Computed values

formula & theory & computed lower sheet's gap [eV] & computed upper sheet's gap [eV] \\
\hline
vertical HfNBr/GaGeTe heterostructure of monolayers & HSE06 with r²SCAN's spin-orbit shift & 1.58 & 2.97 \\
vertical InOCl/MgAl$_2$S$_4$ heterostructure of monolayers & HSE06 with r²SCAN's spin-orbit shift & 3.02 & 4.25 \\
vertical GaS/GaTe heterostructure of monolayers & HSE06 with r²SCAN's spin-orbit shift & 2.11 & 3.30 \\
vertical MoTeS/BiOI heterostructure of monolayers & HSE06 with r²SCAN's spin-orbit shift & 2.01 & 1.49 \\
vertical SrFI/HfS$_2$ heterostructure of monolayers & HSE06 with r²SCAN's spin-orbit shift & 2.01 & 5.42 \\
vertical ZrNI/W$_{0.25}$Mo$_{0.75}$S$_2$ heterostructure of monolayers & HSE06 with r²SCAN's spin-orbit shift & 2.06 & 1.17 \\
MoSeS on Mo0.75W0.25S2 & HSE06 with r²SCAN's spin-orbit shift & 2.06 & 1.94 \\
vertical MgCl$_2$/Cu$_2$WS$_4$ heterostructure of monolayers & HSE06 with r²SCAN's spin-orbit shift & 2.48 & 7.44 \\